DFT results

Task: estimate the optB88-vdW result for hexagonal FeTiP (space group P-62m, no. 189) (remark: doubtful: it includes the strain energy of another functional's geometry).
Answer: formation energy -1.02 eV per atom

Task: estimate the HSE06 hybrid DFT result for P_Ga[0] (site 2 of 4) in orthorhombic Al4Ga4P5As3 (space group Pmm2, no. 25) (supercell of 32 atoms) (remark: doubtful).
Answer: theoretical widest gap near the Fermi level 0.784 eV and net spin moment of the cell 0.000 μB

Task: estimate the r2SCAN meta-GGA result for Rh4Ni2In2BC (space group I4/mmm).
Answer: transverse speed of sound in a polycrystal 2.576 km/s and elastic Debye temperature 367.0 K

Task: estimate the r2SCAN+SOC result for V_Zr[0] (14-fold site) in tetragonal Pd5Zr3 (space group P4/mmm, no. 123) (supercell of 32 atoms).
Answer: density of states within about 0.4 eV of the Fermi level 0.566 states/eV per atom

Task: estimate the r2SCAN meta-GGA result for S substituting for O in BaLu2O4 (space group I41/amd) (1 in 16).
Answer: substitution energy 2.39 eV

Q: What does GGA-PBEsol give for Fe_Ir[0] in tetragonal IrFeHf2 (space group P4/mmm, no. 123) (supercell of 32 atoms) (remark: doubtful)?
A: The net spin moment of the cell is 5.203 μB.

Q: What does MACE-MPA-0 (machine-learned potential) give for the (110) surface of Zr4CrZn3 (space group P4/mmm) (6.9 Å film)?
A: The surface energy is 1.63 J/m².

Q: What does PET-MAD-S 1.6 (machine-learned potential) give for triclinic Hg4Mg2Se5S (space group P1, no. 1)?
A: The shear modulus (Hill average) is 14.24 GPa, the Young's modulus (Hill average) is 38.84 GPa, the highest zone-centre vibration of the computed cell is 314.3 cm⁻¹, the energy of mixing from MgHg2S3 and MgHg2Se3 in the Cm structure is 3.748 meV/atom, the Poisson's ratio (Hill average) is 0.364 and the longitudinal speed of sound in a polycrystal is 3.244 km/s.

Q: What does r2SCAN meta-GGA give for rhombohedral Co4RhIr3(11-20) surface (space group R3m, no. 160) (film thickness 6.6 Å)?
A: The density of states within about 0.2 eV of the Fermi level is 1.023 states/eV per atom, the spin polarisation near the Fermi level is -28.58 % and the largest spin moment on one atom is 2.127 μB.

Task: estimate the optB88-vdW result for tetragonal Al2W2MoTa3 (space group I4mm, no. 107).
Answer: theoretical band gap 0.00 eV

Task: estimate the r2SCAN meta-GGA result for rhombohedral La8Ge3AsTe4 (space group R-3m, no. 166).
Answer: lattice constant a 8.982 Å and lattice constant c 22.48 Å

Q: What does PET-OMat-S (machine-learned potential) give for V_Sb[0] in rhombohedral CuRbCs4Sb2 (space group R-3m, no. 166) (relative to the pure elements, supercell of 32 atoms)?
A: The formation energy is 2.74 eV.